According to r2SCAN+U, FeK2GeSi2O9 (P21/m) has a crystal density of 3.44 g/cm³, an energy relative to competing phases of 84 meV per atom and a DOS at the Fermi level of 0.05 per eV per atom.
According to r2SCAN, VHf2YO8 (I-42m) has an average volume per atom of 11.6 Å³/atom.
At the r2SCAN level, IrLi (P-6m2) shows a net magnetization of 0.00 Bohr magnetons per atom.
At the r2SCAN+rVV10 level, Os3Ge3As4 (R-3m) (no spin) shows a crystal density of 10.86 g/cm³, an E_coh of 5.05 eV/atom and a DOS at the Fermi level of 0.264 per eV per atom.
When GeTe (Fm-3m) is measured, the density is 6.14 g/cm³ (halite). When GeTe (R3m) is measured, the cohesive energy is 589 kJ/mol (heats of formation). At the r2SCAN+rVV10 level, cubic germanium(II) telluride shows a crystal density of 6.33 g/cm³, an energy relative to competing phases of 49 meV per atom and an E_coh of 3.30 eV/atom.
According to DD-r2SCANH with spin-orbit coupling, ZrIn3Sc2CuNa4S12 (C2/m) has a calculated band gap of 1.72 eV.
At the r2SCAN+rVV10 level, Sr3CuSbTe2 (P63/mmc) shows a heat of formation of -1.51 eV/atom.
At the r2SCAN level, V6NiPd (Pm-3) shows an average volume per atom of 13.2 Å³/atom.
At the r2SCAN level, the (10-13) face of VZrC2 (P63/mmc) shows a surface energy γ of 2.20 J m⁻².
According to r2SCAN, Rh2ZnTe (Fm-3m) has an average volume per atom of 15.6 Å³/atom.
According to r2SCAN, the (10-1) face of Ta2S3 (P21/m) has a surface energy γ of 0.24 J m⁻².
According to r2SCAN+rVV10, In7NaSb7 (P-3m1) has an incompressibility of 42 GPa.